First-principles data

At the r2SCAN level, orthorhombic CuCrHfS₄ (No. 74) shows a single-crystal elastic constant C11 of 166 GPa, a single-crystal elastic constant C12 of 52.3 GPa, a single-crystal elastic constant C13 of 64.4 GPa, a single-crystal elastic constant C22 of 152 GPa, a single-crystal elastic constant C23 of 71.2 GPa and a single-crystal elastic constant C33 of 131 GPa.

According to r2SCAN, YMg6Al (Amm2) has a V/N of 23 A^3/atom.

According to r2SCAN+rVV10, tetragonal Rb₂MgTiS₄ (No. 82) has an electron density-of-states effective mass of 2.4 m₀, a 300 K effective density of conduction-band states N_C of 9.1e+19 per cm³, an energy separation between the two lowest conduction bands of 0.08 eV, a hole effective mass of 6.4 m₀, a hole DOS mass m_dh of 15 m₀ and a hole effective density of states (Nv) at 300 K of 1.4e+21 per cm³.

According to r2SCAN+rVV10, RbNp2S6 (Immm) has a net magnetization of 0.0 μB per atom.

At the r2SCAN level, orthorhombic SrGa₃Sn (No. 44) shows an enthalpy of formation of -0.4 eV per atom.

According to r2SCAN+rVV10, Fr6RaCl8 (Fm-3m) has a number of electrons in occupied 3p states per Cl atom of 5.8 and an occupied Cl 3p band center relative to the valence band maximum of -0.44 eV.

At the r2SCAN+U level, monoclinic Ba₃ZnW₂O₉ (No. 5) shows a closest W–O contact distance of 1.88 Å, a closest Zn–O contact distance of 2.07 Å and a closest Ba–O contact distance of 2.84 Å.

At the r2SCAN level, orthorhombic PbYbCuSe₃ (No. 62) shows a number of electrons in occupied 3d states per Cu atom of 9.7, a copper 3d band centre (filled states only, Fermi level at zero) of -2.08 eV, a number of electrons in occupied 4p states per Se atom of 4.6 and a selenium 4p band centre (filled states only, Fermi level at zero) of -2.54 eV.

According to r2SCAN+rVV10, C9H13NO3 (P21) has an electron density-of-states effective mass of 7.9 m₀, a 300 K effective density of conduction-band states N_C of 5.6e+20 per cm³, an energy separation between the two lowest conduction bands of 0.00 eV, a hole effective mass of 19 m₀, a hole DOS mass m_dh of 15 m₀ and a hole effective density of states (Nv) at 300 K of 1.4e+21 per cm³.

According to r2SCAN, trigonal Ag₃ZnAl₆ (No. 164) has a plasma frequency of 6.75 eV, a Fermi velocity v_F (rms) of 10.2 ×10⁵ m/s, a ρ·λ of 12.0 ×10⁻¹⁶ Ω m², a minimum plasma frequency of 6.29 eV, a largest intraband plasma frequency of 6.97 eV and a ρ × λ (best axis) of 11.5 ×10⁻¹⁶ Ω m².

According to r2SCAN+SOC, monoclinic Cs₂LiCl₃ (No. 15) has an E_g (r2SCAN+SOC) of 5.81 eV.

According to r2SCAN, Ti2CrIr2AuAl2 (P-4m2) has a Cr NQCC (absolute value) of 2.25 MHz, a highest-frequency Cr NQR line of 1.12 MHz, a principal component of the electric field gradient at the aluminum site of -0.78 ×10²¹ V/m², a η_Q(Al) of 0.53, an Al NQCC (absolute value) of 2.75 MHz and a highest-frequency Al NQR line of 0.787 MHz.

According to r2SCAN, cubic Ta₆MnAl (No. 200) has an interband contribution to ε_2 at 0.5 eV of 87, an interband contribution to ε_2 at 0.75 eV of 71, an interband contribution to ε_2 at 1 eV of 63, an interband contribution to ε_2 at 1.25 eV of 54, an interband contribution to ε_2 at 1.5 eV of 46 and an interband contribution to ε_2 at 2 eV of 31.

At the r2SCAN+rVV10 level, C10H11NTe (P-1) shows an energy spacing of the two uppermost valence bands of 0.01 eV.

According to r2SCAN+rVV10, monoclinic Rb₅TlCl₆ (No. 12) has a V/N of 35 A^3/atom.

According to r2SCAN+rVV10, tetragonal RaSr₃Cl₈ (No. 139) has a V/N of 30 A^3/atom.